Calculated properties

* amorphous multicomponent oxide with In, Ga and Zn cations in a mole ratio of 1:1:2, O atom (bonded to 1 In and 3 Zn; 3.30 Å from the defect) at an O vacancy holding two H (charge +2; as one H on metal and a hydroxyl; the missing O was bonded to 2 In and 2 Zn; nearest metals Zn at 1.9 Å, In at 2.2 Å, In at 2.5 Å, Zn at 2.6 Å and Ga at 3.3 Å): LAK on r²SCAN geometries (remark: such values missed their lab check; a learned potential made the glass) oxygen-17 quadrupolar coupling C_Q 2.88 MHz
* amorphous Ga-Zn oxide (Ga:Zn = 1:5), O atom (bonded to 4 Zn; 3.58 Å from the defect) at an O vacancy holding two H (charge 0; as two H on metals; the missing O was bonded to 2 Ga and 1 Zn; nearest metals Ga at 1.8 Å, Zn at 2.0 Å, Ga at 2.8 Å, Zn at 3.2 Å and Zn at 3.3 Å): LAK on r²SCAN geometries (remark: such values missed their lab check; a learned potential made the glass; includes a lasting rearrangement of the glass) oxygen-17 quadrupolar coupling C_Q 2.10 MHz
* amorphous In-Ga oxide (In:Ga = 1:2), O atom (bonded to 3 Ga at 1.83 to 1.92 Å), defect-free, quenched sample 5: DFT (r2SCAN) (remark: such values missed their lab check; a learned potential made the glass) oxygen-17 quadrupolar coupling C_Q 4.93 MHz, quadrupolar asymmetry parameter η_Q 0.78
* In-Ga-O in the amorphous phase (In:Ga at. ratio 3:1), O atom (bonded to 4 In at 2.10 to 2.28 Å), quenched sample no. 6, free of defects: HSE06 on r²SCAN geometries (remark: such values missed their lab check; a learned potential made the glass) oxygen-17 quadrupolar coupling C_Q 2.86 MHz
* Ga-Zn-O in the amorphous phase (Ga:Zn at. ratio 2:1), O atom (bonded to 2 Ga and 1 Zn at 1.84 to 2.00 Å), quenched sample no. 6, free of defects: DFT (r2SCAN) (remark: such values missed their lab check; a learned potential made the glass) oxygen-17 quadrupolar coupling C_Q 4.98 MHz, quadrupolar asymmetry parameter η_Q 0.79
* a-InGaZnO4 (cooling rate 270 K/ps), O atom (bonded to 1 In, 1 Ga and 2 Zn; 3.13 Å from the defect) at an O vacancy with one H 4.0 Å away (charge +1; as H on metal; the missing O was bonded to 1 In and 2 Zn; the metals nearest to the vacant site are Zn at 1.8 Å, In at 2.2 Å, Zn at 2.3 Å, In at 2.8 Å and Ga at 3.1 Å): LAK on r²SCAN geometries (remark: such values missed their lab check; a learned potential made the glass; includes a lasting rearrangement of the glass) oxygen-17 quadrupolar coupling C_Q 3.61 MHz
* In-Zn-O in the amorphous phase (In:Zn at. ratio 1:1), O atom (bonded to 2 In and 1 Zn; to 3 In and 1 Zn without the defect; 3.64 Å from the defect) at interstitial H (charge -1; as H on metal; nearest metals Zn at 1.6 Å, In at 2.0 Å, Zn at 2.4 Å, Zn at 2.7 Å and Zn at 3.1 Å): HSE06 on r²SCAN geometries (remark: such values missed their lab check; a learned potential made the glass; usually not the lowest form at this charge; includes a lasting rearrangement of the glass) oxygen-17 quadrupolar coupling C_Q -2.91 MHz
* amorphous multicomponent oxide with In, Ga and Zn cations in a mole ratio of 5:1:6, O atom (bonded to 2 In and 1 Zn; 3.65 Å from the defect) at an O vacancy holding one H (charge +1; as H on metal; the missing O was bonded to 3 In and 1 Zn; nearest metals Zn at 2.0 Å, In at 2.3 Å, In at 2.4 Å, In at 2.8 Å and In at 2.8 Å): HSE06 on r²SCAN geometries (remark: such values missed their lab check; a learned potential made the glass) oxygen-17 quadrupolar coupling C_Q 4.37 MHz
* In-Ga-O in the amorphous phase (In:Ga at. ratio 2:1), O atom (bonded to 3 In and 1 Ga; 3.35 Å from the defect) at interstitial H (charge +1; as a hydroxyl; nearest metals In at 2.5 Å, In at 2.6 Å, In at 2.8 Å, Ga at 2.8 Å and In at 3.1 Å): DFT (r2SCAN) (remark: such values missed their lab check; a learned potential made the glass) oxygen-17 quadrupolar coupling C_Q 3.77 MHz, quadrupolar asymmetry parameter η_Q 0.26
* amorphous In-Ga-Zn oxide (In:Ga:Zn = 1:3:6), O atom (bonded to 1 Ga and 2 Zn at 1.82 to 1.92 Å), defect-free, quenched sample 7: DFT (r2SCAN) (remark: such values missed their lab check; a learned potential made the glass) oxygen-17 quadrupolar coupling C_Q 5.33 MHz, quadrupolar asymmetry parameter η_Q 0.34
* amorphous In-Ga-Zn oxide (In:Ga:Zn = 3:1:1), O atom (bonded to 3 In and 1 Zn; 2.81 Å from the defect) at an O vacancy (charge 0; the missing O was bonded to 2 In, 1 Ga and 1 Zn; nearest metals Ga at 1.4 Å, In at 2.0 Å, In at 2.2 Å, Zn at 2.6 Å and Ga at 3.2 Å): HSE06 on r²SCAN geometries (remark: such values missed their lab check; a learned potential made the glass; it may ionize in a larger cell) oxygen-17 quadrupolar coupling C_Q -2.36 MHz
* amorphous In-Ga-Zn oxide (In:Ga:Zn = 1:2:1), O atom (bonded to 1 In, 1 Ga and 1 Zn; 2.78 Å from the defect) at an O vacancy (charge +2; the missing O was bonded to 2 Ga and 1 Zn; nearest metals Ga at 2.5 Å, Zn at 2.7 Å, Ga at 2.7 Å, Ga at 2.9 Å and Ga at 3.1 Å): HSE06 on r²SCAN geometries (remark: such values missed their lab check; a learned potential made the glass) oxygen-17 quadrupolar coupling C_Q 4.61 MHz
* amorphous multicomponent oxide with In, Ga and Zn cations in a mole ratio of 2:3:1, O atom (bonded to 2 In, 1 Ga and 1 Zn; to 1 In, 1 Ga and 1 Zn without the defect; 3.40 Å from the defect) at an O vacancy with one H 2.9 Å away (charge -1; as H on metal; the missing O was bonded to 2 In and 2 Ga; the metals nearest to the vacant site are Zn at 0.9 Å, In at 2.2 Å, In at 2.4 Å, Ga at 2.6 Å and Zn at 3.4 Å): HSE06 on r²SCAN geometries (remark: such values missed their lab check; a learned potential made the glass; metals trap two of the electrons, and in HSE06 such forms are almost never as stable as charge +1) oxygen-17 quadrupolar coupling C_Q 3.56 MHz
* In-Zn-O in the amorphous phase (In:Zn at. ratio 1:2), O atom (bonded to 2 In and 2 Zn; 3.95 Å from the defect) at interstitial H (charge -1; as H on metal; nearest metals Zn at 1.8 Å, In at 1.9 Å, In at 2.3 Å, Zn at 2.8 Å and Zn at 3.2 Å): HSE06 on r²SCAN geometries (remark: such values missed their lab check; a learned potential made the glass; usually not the lowest form at this charge; includes a lasting rearrangement of the glass; the sign means little, as η is near 1) oxygen-17 quadrupolar coupling C_Q 1.98 MHz
* amorphous multicomponent oxide with In, Ga and Zn cations in a mole ratio of 2:1:3, O atom (bonded to 1 Ga and 2 Zn at 1.86 to 1.92 Å), quenched sample no. 3, free of defects: DFT (r2SCAN) (remark: such values missed their lab check; a learned potential made the glass) oxygen-17 quadrupolar coupling C_Q 4.27 MHz, quadrupolar asymmetry parameter η_Q 0.25
* amorphous In-Ga-Zn oxide (In:Ga:Zn = 1:4:1), O atom (bonded to 3 Ga; 3.43 Å from the defect) at an O vacancy (charge 0; the missing O was bonded to 2 Ga and 1 Zn; nearest metals Ga at 1.5 Å, Ga at 1.6 Å, Zn at 2.7 Å, Ga at 3.0 Å and Ga at 3.5 Å): DFT (r2SCAN) (remark: such values missed their lab check; a learned potential made the glass) oxygen-17 quadrupolar coupling C_Q 6.09 MHz, quadrupolar asymmetry parameter η_Q 0.28
* In-Zn-O in the amorphous phase (In:Zn at. ratio 2:1), O atom (bonded to 3 In and 1 Zn; 3.01 Å from the defect) at interstitial H (charge -1; as a hydroxyl; nearest metals In at 2.2 Å, In at 2.5 Å, Zn at 2.5 Å, In at 2.9 Å and Zn at 3.2 Å): HSE06 on r²SCAN geometries (remark: such values missed their lab check; a learned potential made the glass; it may ionize in a larger cell; metals trap two of the electrons, and in HSE06 such forms are almost never as stable as charge +1) oxygen-17 quadrupolar coupling C_Q 2.01 MHz
* In-Zn-O in the amorphous phase (In:Zn at. ratio 5:1), O atom (bonded to 3 In and 1 Zn; 2.91 Å from the defect) at interstitial H (charge -1; as H on metal; nearest metals In at 1.8 Å, In at 2.1 Å, In at 2.8 Å, In at 3.1 Å and In at 3.2 Å): DFT (r2SCAN) (remark: such values missed their lab check; a learned potential made the glass; usually not the lowest form at this charge) oxygen-17 quadrupolar coupling C_Q 2.89 MHz, quadrupolar asymmetry parameter η_Q 0.85
* amorphous In-Ga oxide (In:Ga = 1:5), O atom (bonded to 3 Ga; 2.94 Å from the defect) at an O vacancy (charge +2; the missing O was bonded to 2 Ga; nearest metals Ga at 2.7 Å, Ga at 2.7 Å, Ga at 2.9 Å, Ga at 2.9 Å and Ga at 3.4 Å): LAK on r²SCAN geometries (remark: such values missed their lab check; a learned potential made the glass; includes a lasting rearrangement of the glass) oxygen-17 quadrupolar coupling C_Q 5.37 MHz
* amorphous multicomponent oxide with In, Ga and Zn cations in a mole ratio of 3:2:1, O atom (bonded to 4 In; 3.20 Å from the defect) at an O vacancy holding two H (charge +2; as one H on metal and a hydroxyl; the missing O was bonded to 2 In and 1 Ga; nearest metals In at 2.0 Å, In at 2.1 Å, Ga at 2.8 Å, Ga at 3.0 Å and Ga at 3.4 Å): LAK on r²SCAN geometries (remark: such values missed their lab check; a learned potential made the glass; the sign means little, as η is near 1) oxygen-17 quadrupolar coupling C_Q -0.95 MHz
* Ga-Zn-O in the amorphous phase (Ga:Zn at. ratio 5:1), O atom (bonded to 3 Ga; 4.00 Å from the defect) at interstitial H (charge -1; as a hydroxyl; nearest metals Ga at 2.3 Å, Ga at 2.4 Å, Ga at 2.6 Å, Zn at 2.7 Å and Ga at 3.1 Å): HSE06 on r²SCAN geometries (remark: such values missed their lab check; a learned potential made the glass; metals trap two of the electrons) oxygen-17 quadrupolar coupling C_Q 5.73 MHz
* In-Zn-O in the amorphous phase (In:Zn at. ratio 1:5), O atom (bonded to 4 Zn; 2.66 Å from the defect) at interstitial H (charge -1; as a hydroxyl; nearest metals Zn at 2.4 Å, Zn at 2.4 Å, Zn at 2.5 Å, Zn at 2.6 Å and Zn at 2.6 Å): DFT (r2SCAN) (remark: such values missed their lab check; a learned potential made the glass; it may ionize in a larger cell; metals trap two of the electrons, and in HSE06 such forms are almost never as stable as charge +1; includes a lasting rearrangement of the glass) oxygen-17 quadrupolar coupling C_Q -1.69 MHz, quadrupolar asymmetry parameter η_Q 0.87
* In-Zn-O in the amorphous phase (In:Zn at. ratio 1:3), O atom (bonded to 4 Zn; 3.68 Å from the defect) at interstitial H (charge -1; as a hydroxyl; nearest metals Zn at 2.4 Å, Zn at 2.9 Å, In at 2.9 Å, Zn at 2.9 Å and In at 3.0 Å): LAK on r²SCAN geometries (remark: such values missed their lab check; a learned potential made the glass; it may ionize in a larger cell; metals trap two of the electrons, and in HSE06 such forms are almost never as stable as charge +1; includes a lasting rearrangement of the glass) oxygen-17 quadrupolar coupling C_Q 2.49 MHz
* amorphous Ga2O3 (a-Ga2O3), O atom (bonded to 3 Ga; 2.93 Å from the defect) at interstitial H (charge -1; as a hydroxyl; nearest metals Ga at 2.4 Å, Ga at 2.5 Å, Ga at 2.8 Å, Ga at 3.0 Å and Ga at 3.0 Å): HSE06 on r²SCAN geometries (remark: such values missed their lab check; a learned potential made the glass; metals trap two of the electrons; includes a lasting rearrangement of the glass) oxygen-17 quadrupolar coupling C_Q 5.37 MHz
* amorphous multicomponent oxide with In, Ga and Zn cations in a mole ratio of 3:1:2, O atom (bonded to 3 In and 1 Zn; 3.67 Å from the defect) at an O vacancy with one H 3.3 Å away (charge -1; as H on metal; the missing O was bonded to 3 In and 1 Zn; the metals nearest to the vacant site are In at 1.7 Å, In at 2.1 Å, In at 2.5 Å, In at 2.7 Å and Zn at 3.7 Å): HSE06 on r²SCAN geometries (remark: such values missed their lab check; a learned potential made the glass; it may ionize in a larger cell; metals trap two of the electrons, and in HSE06 such forms are almost never as stable as charge +1) oxygen-17 quadrupolar coupling C_Q -2.81 MHz
* amorphous Ga-Zn oxide (Ga:Zn = 1:1), O atom (bonded to 2 Ga and 1 Zn; 2.79 Å from the defect) at an O vacancy holding one H (charge +1; as H on metal; the missing O was bonded to 2 Ga and 1 Zn; nearest metals Ga at 1.8 Å, Ga at 2.7 Å, Zn at 3.0 Å, Zn at 3.5 Å and Ga at 3.6 Å): HSE06 on r²SCAN geometries (remark: such values missed their lab check; a learned potential made the glass) oxygen-17 quadrupolar coupling C_Q 5.25 MHz
* amorphous In-Ga-Zn oxide (In:Ga:Zn = 1:1:4), O atom (bonded to 4 Zn; to 3 Zn without the defect; 3.91 Å from the defect) at an O vacancy with one H 2.9 Å away (charge -1; as H on metal; the missing O was bonded to 4 Zn; the metals nearest to the vacant site are Zn at 1.1 Å, Zn at 1.6 Å, Zn at 2.2 Å, Zn at 3.2 Å and Zn at 3.3 Å): HSE06 on r²SCAN geometries (remark: such values missed their lab check; a learned potential made the glass; metals trap two of the electrons, and in HSE06 such forms are almost never as stable as charge +1; includes a lasting rearrangement of the glass) oxygen-17 quadrupolar coupling C_Q 1.39 MHz
* In-Ga-O in the amorphous phase (In:Ga at. ratio 1:1), O atom (bonded to 2 In and 1 Ga at 1.80 to 2.18 Å), quenched sample no. 5, free of defects: HSE06 on r²SCAN geometries (remark: such values missed their lab check; a learned potential made the glass) oxygen-17 quadrupolar coupling C_Q 4.70 MHz
* amorphous multicomponent oxide with In, Ga and Zn cations in a mole ratio of 4:1:1, O atom (bonded to 3 In at 2.00 to 2.09 Å), quenched sample no. 6, free of defects: DFT (r2SCAN) (remark: such values missed their lab check; a learned potential made the glass) oxygen-17 quadrupolar coupling C_Q 4.12 MHz, quadrupolar asymmetry parameter η_Q 0.49